Simulation summary

At the r²SCAN+rVV10 level, the (011) surface of IOF3 (P212121) (ending in F over F and F) shows an E$_{surf}$ of 0.21 J/m². At the r2SCAN level, the (310) surface of BaCu8P4 (I4/m) (ending in Cu over Cu and Cu) shows an E$_{surf}$ of 0.83 J/m². According to r2SCAN, MnNi$_{5}$(010) surface (Cmmm, orthorhombic) (top layer 2 Ni, then MnNi) has an E$_{surf}$ of 2.54 J/m². At the r²SCAN+U level, the (001) surface of SrMnO(BO3) (Pnma) (ending in B over 2 O) shows an E$_{surf}$ of 0.90 J/m². At the r²SCAN+U level, the (010) surface of K4Fe2O5 (P21/c) (ending in O over O and KFe) shows an E$_{surf}$ of 0.85 J/m². According to r²SCAN+rVV10, the (010) surface of Ga2AlAsSe3 (Cm) (ending in Ga2AlAsSe3 over Ga2AlAsSe3) has an E$_{surf}$ of 0.62 J/m². According to r2SCAN, the (001) surface of η-Ta2N3 (Pnma) (ending in Ta over N) has an E$_{surf}$ of 2.23 J/m². At the r²SCAN+rVV10 level, KAgSe(110) surface (P4/nmm, tetragonal) (top layer half a plane of Ag, then KSe) shows an E$_{surf}$ of 0.44 J/m². At the r²SCAN+rVV10 level, the (010) surface plane of AuTe2Cl (Cmcm, #63) (Cl termination above 2 Te) shows an E$_{surf}$ of 0.34 J/m². At the r²SCAN+rVV10 level, the (013) surface of BiGe4Te5 (Immm) (ending in half a plane of Te over Ge) shows an E$_{surf}$ of 0.34 J/m². At the r2SCAN level, tau-Nb$_{2}$Co$_{21}$B$_{6}$(111) surface (top layer 3 Co, then 3 Co and 3 B) shows an E$_{surf}$ of 2.73 J/m². According to r2SCAN, tetragonal spinel CuMn$_{2}$O$_{4}$(101) surface (top layer half a plane of Mn, then Cu) has an E$_{surf}$ of 0.86 J/m². At the r2SCAN level, spinel Mg$_{2}$GeO$_{4}$(111) surface (top layer half a plane of Mg, then 4 O) shows an E$_{surf}$ of 2.16 J/m². At the r2SCAN level, Fe$_{2}$AlO$_{4}$ spinel(100) surface (top layer half a plane of Fe$_{2}$O$_{4}$, then Al) shows an E$_{surf}$ of 1.52 J/m². At the r2SCAN level, CaIr$_{2}$ZnSi(100) surface (P4/nmm, tetragonal) (top layer CaIr$_{2}$ZnSi, then CaIr$_{2}$ZnSi) shows an E$_{surf}$ of 1.70 J/m². At the r2SCAN level, Dy$_{3}$GaS$_{6}$(110) surface (Cmc2$_{1}$, orthorhombic) (top layer S, then Dy, S and S) shows an E$_{surf}$ of 0.65 J/m².